According to r²SCAN+rVV10, CCrMoSi₂Y₂ (Cm) has a volume of 16.6 Å³/atom.
At the rev-vdW-DF2 level, WMo3S2Te6 (Imm2) shows a volume of 23.7 Å³/atom.
At the PET-MAD-S 1.6 (machine-learned potential) level, AlB₂Ga₂Sb₅ (R3m) shows a volume of 24.4 Å³/atom.
At the GGA-PBEsol level, As₂Co₂Lu (I4/mmm) shows a volume of 14.9 Å³/atom.